Computed values

We ran HSE06 on Ga2ScAl3N4P2 in No. 8 and found that its average volume per atom is 14 A^3/atom.
We ran TASK on C14H14N4O4 in P-1 (remark: doubtful) and found that its CBM effective mass is 3.84 m_e.
We ran LDA on Ba3As2S8 in No. 164 (biaxial ε_∥ = +1.5%, (0001) plane) and found that its CBM effective mass is 0.41 m_e.
We ran r2SCAN on TiNb4C4 in I4/m and found that its average volume per atom is 12 A^3/atom.
When TiGa3 in No. 221 (using the TiAl3 cell parameters) is calculated with HSE06, the bulk modulus is 105 GPa.
We ran PBEsol on V3Re2Al in No. 123 and found that its average volume per atom is 14 A^3/atom.
We ran HSE06 on SrFeAlSe4 in P4/nbm and found that its largest on-site spin moment is 3.880 μB.
We ran r2SCAN on FrAgSnCl2F4 in No. 5 (biaxial ε_∥ = -0.8%, (001) plane) and found that its average volume per atom is 26 A^3/atom.